Calculated properties

crystal, space group, functional, remark, result
MgNiO2, "I41/amd, no. 141", PBEsol, not the ground state, net magnetization 0.43 μB/atom
Al3As2In3Sb4, "P3m1, no. 156", SevenNet-l3i5 (machine-learned potential), -, formation enthalpy -0.18 eV per atom